Computed values

When Li11Rb2Se6 (R3m, no. 160) is calculated with r²SCAN, the E_f is -1.3 eV/atom.

We ran r²SCAN on HfSr2GeO6 (Fm-3m, no. 225) and found that its E_f is -3.1 eV/atom.

When Hf3Y4O12 (P-1, no. 2) is calculated with r²SCAN, the E_f is -3.9 eV/atom.

We ran r2SCAN+rVV10 on Tl2SeCl2F4 (I4/mmm, no. 139) and found that its E_f is -1.5 eV/atom.